Computed values

We ran DFT-r2SCAN on Mo6SnS8 (P-1) (spin polarisation off) and found that its energy of formation is -0.75 eV/atom.

We ran r2SCAN+rVV10 on HgCl2 (Pnma) and found that its energy of formation is -0.84 eV/atom. Experiment gives it a formation enthalpy of -55 kcal/mol (HgCl2 type, 298 K).

We ran DFT-r2SCAN on BaOs2O6 (P-31m) (no spin) and found that its energy of formation is -1.60 eV/atom.

When PdK2Br3F3 (Fmm2) is calculated with r2SCAN+rVV10, the energy of formation is -1.66 eV/atom.

We ran DFT-r2SCAN on NbNiPt (P42nm) (no spin) and found that its energy of formation is -0.51 eV/atom.

When cristobalite-like GeSe2 (I-42d) is calculated with r2SCAN+rVV10, the energy of formation is -0.30 eV/atom. In the lab, GeSe2 (phase not stated) shows a formation enthalpy of -90 kJ/mol (298 K).

When K4ScCr2F12 (I41) is calculated with r2SCAN+U, the energy of formation is -3.29 eV/atom.

We ran DFT-r2SCAN on Ca3ScPd12Ge2 (P21/m) and found that its energy of formation is -0.71 eV/atom.

We ran r2SCAN+U on Mn2O3(OH) (Pm) and found that its energy of formation is -1.72 eV/atom.

We ran r2SCAN+U on WCl3 (P6_3/mcm) and found that its energy of formation is -1.03 eV/atom.

We ran r2SCAN+D4 on CuNbBr6 (R-3) and found that its energy of formation is -0.81 eV/atom.

We ran DFT-r2SCAN on Nb2CS MAX phase (P6_3/mmc) and found that its energy of formation is -0.94 eV/atom.

We ran DFT-r2SCAN on Cr2MnNiO6 (R3) and found that its energy of formation is -2.06 eV/atom.

When Sr2BC3N3 (Pm) is calculated with DFT-r2SCAN, the energy of formation is -0.41 eV/atom.

When CrMnTeSeI (Pnma) is calculated with r2SCAN+rVV10, the energy of formation is -0.67 eV/atom.

When WTe2 (Pnma) is calculated with DFT-PBE, the energy of formation is -0.10 eV/atom. In the lab, WTe2 (Pmn21) shows a formation enthalpy of -38 kJ/mol (single crystal, 298.15 K, fluorine combustion calorimetry).